Compound & System & Method & Remark & Result \\
\hline
a bilayer of WSiGeN4 (N-Ge-N-W-N-Si-N from the bottom) on MoSi2N4 in AbBcBbA BaAcAaB stacking & sites lettered from the bottom, anions in capitals, strained to a common lattice & rev-vdW-DF2 & not checked against measurements & interlayer spacing between the facing atomic planes 2.859 Å; electrostatic potential step (vacuum above minus below) 616.3 mV; interlayer shear mode of rigid layers 20.9 cm-1; interlayer breathing mode of rigid layers 30.5 cm-1 \\
parallel-stacked bilayer CaI$_2$ in the AbC BcA configuration & sites lettered from the bottom, anions in capitals & r2SCAN+rVV10 & - & interlayer spacing between the facing atomic planes 3.500 Å; interlayer shear mode of rigid layers 11.7 cm-1; interlayer breathing mode of rigid layers 23.8 cm-1 \\